{"formula": "NaBiS2", "sg": "R-3m", "xc": "r²SCAN", "density [g cm⁻³]": 5.144, "mean distance to the closest neighbouring atom [angstrom]": 2.859, "a-axis lattice constant [angstrom]": 4.044, "unit-cell parameter c [angstrom]": 20.25, "average S-site bond length (6 nearest neighbors) [angstrom]": 2.881}
{"formula": "Ti2S3", "sg": "C2/m", "expt.": "Ti2S3 (hexagonal): density = 3.71 g/cm³ (theoretical density)", "xc": "r²SCAN", "density [g cm⁻³]": 3.652, "mean distance to the closest neighbouring atom [angstrom]": 2.414, "a-axis lattice constant [angstrom]": 5.949, "b [angstrom]": 10.29, "unit-cell parameter c [angstrom]": 6.032, "lattice angle β of the conventional cell [deg]": 109.1}
{"formula": "K3Ta2PO9", "sg": "P-3m1", "xc": "r²SCAN", "density [g cm⁻³]": 6.476, "mean distance to the closest neighbouring atom [angstrom]": 2.014, "a-axis lattice constant [angstrom]": 5.404, "unit-cell parameter c [angstrom]": 6.632, "average P-site bond length (6 nearest neighbors) [angstrom]": 1.748}
{"formula": "BaSrMgMoO6", "sg": "F-43m", "xc": "r²SCAN", "density [g cm⁻³]": 5.719, "mean distance to the closest neighbouring atom [angstrom]": 2.118, "a-axis lattice constant [angstrom]": 8.002, "average Mg-site bond length (6 nearest neighbors) [angstrom]": 2.081}
{"formula": "GaAl7As8", "sg": "P3m1", "xc": "r²SCAN", "density [g cm⁻³]": 3.893, "mean distance to the closest neighbouring atom [angstrom]": 2.456, "a-axis lattice constant [angstrom]": 4.005, "unit-cell parameter c [angstrom]": 26.35, "average As-site bond length (4 nearest neighbors) [angstrom]": 2.458}
{"formula": "HfHgCu4", "sg": "F-43m", "xc": "r²SCAN", "density [g cm⁻³]": 12.45, "mean distance to the closest neighbouring atom [angstrom]": 2.602, "a-axis lattice constant [angstrom]": 6.964, "average Hg-site bond length (16 nearest neighbors) [angstrom]": 2.920}
{"formula": "TiMoN", "sg": "P4/nmm", "xc": "r²SCAN", "density [g cm⁻³]": 7.410, "mean distance to the closest neighbouring atom [angstrom]": 2.074, "a-axis lattice constant [angstrom]": 3.053, "unit-cell parameter c [angstrom]": 7.590, "average Ti-site bond length (5 nearest neighbors) [angstrom]": 2.140}
{"formula": "PbGe3O8", "sg": "Cmmm", "xc": "r²SCAN", "density [g cm⁻³]": 7.332, "mean distance to the closest neighbouring atom [angstrom]": 1.916, "a-axis lattice constant [angstrom]": 6.361, "b [angstrom]": 6.517, "unit-cell parameter c [angstrom]": 6.044, "average Pb-site bond length (6 nearest neighbors) [angstrom]": 2.115}